First-principles data

We ran DFT-PBEsol on Mn2Fe2Ni3 [R3m] (at 15 GPa) and found that its volume is 9.8 Å³ per atom. When full-Heusler MnIr2Si is calculated with TPSS, the calculated band gap is 0.00 eV. We ran r2SCAN+D3(BJ) on CSe2 [P42/mnm] (P = 6 GPa) (remark: doubtful) and found that its lattice constant a is 4.869 Å and its lattice constant c is 5.467 Å. When Zr3TiNb2Ge4 [Amm2] (applied [001]–[010] shear of +2.25%) is calculated with DFT-r2SCAN, the calculated band gap is 0.00 eV. We ran PET-OMat-S (machine-learned potential) on Sc4CoAg2Ga [R-3m] (remark: without LO-TO splitting) and found that its top optical phonon is 228 cm⁻¹. When Fe3Ir8 [C2/m] is calculated with MACE-MPA-0 (machine-learned potential), the lowest optical phonon at the zone centre (negative if imaginary) is 79.32 cm⁻¹. When In2Al2STe3 [P3m1] (+2% equibiaxial strain in (0001)) is calculated with DFT (LDA), the mean electron mass is 0.15 electron masses. When C3H8ClNO4 [P21/c] (P = 3 GPa) is calculated with HSE06+D3, the longest distance from N to its first shell of neighbours is 1.027 Å and the change in volume is -11.99 %. We ran DFT-HSE06 on NaUS4 [R-3m] and found that its volume is 23.1 Å³ per atom. When Ni2Cu2InSn [P-6m2] is calculated with PET-OMat-S (machine-learned potential), the energy of formation is -0.05 eV per atom. We ran PET-MAD-S 1.6 (machine-learned potential) on RbLiPbF6 [P312] and found that its energy of formation is -2.64 eV per atom. When C4H6N4O3S2 [P-1] is calculated with r2SCAN+D3(BJ)-ATM (remark: doubtful), the hole mass (harmonic mean over directions) is 6.186 m_e. We ran vdW-DF3-opt1 on B3P2As [Pmm2] (remark: doubtful: it includes the strain energy of another functional's geometry) and found that its energy of formation is -0.29 eV per atom. When RhNiSi3Ge [Pm] is calculated with DFT-r2SCAN (remark: doubtful: the average over energy may be far from the value at the Fermi level itself, and can even change the other way), the density of states within about 0.4 eV of the Fermi level is 0.222 states/eV per atom. We ran HSE06+D3(BJ) on WMo2S2Te4 [P3m1] (-1% uniaxial strain along [11-20]) and found that its calculated band gap is 0.00 eV. We ran mBJ on YGeTaO6 [P312] (-3% biaxial strain in the (0001) plane) and found that its mean electron mass is 1.29 electron masses.